Q: What does PBEsol on HSE06 geometries give for a pair made of a manganese-on-gallium substitution and hydrogen in an interstitial position (Mn_Ga–H_i) in wurtzite GaN (charge 0, spin 5/2, about C3v symmetry, nucleus: Ga with 4 N at 1.90 to 1.96 Å, 3.28 Å from the atom with the most spin, mean of 6 alike)?
A: The ⁶⁹Ga quadrupolar coupling constant CQ is -9.29 MHz and the net spin within the atom's Voronoi cell is 0.014 electrons.

Task: estimate the PBEsol on HSE06 geometries result for a sulfur-on-oxygen substitution (S_O) in monoclinic Ga2O3 (charge +1, spin 1/2, on the O site with 3 Ga at a mean 1.91 Å, about C1 symmetry, nucleus: Ga with 4 O at 1.82 to 1.87 Å, 2.98 Å from the atom with the most spin) (remark: this charge is never the stable one).
Answer: ⁶⁹Ga quadrupolar coupling constant CQ 15.6 MHz and net spin within the atom's Voronoi cell -0.002 electrons